DFT results

| compound | system | theory | remark | E_f (q = -2) [eV] |
|---|---|---|---|---|
| interstitial O near the interface of Al2O3 on cation-terminated In0.5Ga0.5As(001) | 0.7 Å into the In0.5Ga0.5As from interface 2, the lower cation-terminated (001) face of In0.5Ga0.5As against Al2O3, bonded to 1 As + 1 In at charge +2, bonded to 1 Al + 1 Ga + 1 In at charge -2, Fermi level at the VBM of In0.5Ga0.5As, against O2 molecules | r²SCAN | one site in one model; includes a wider rearrangement of the stack; the defect moves or rebonds away from this site; a charge may be bound only by the small cell; its depth differs with its charge; not checked against measurements | -0.92 |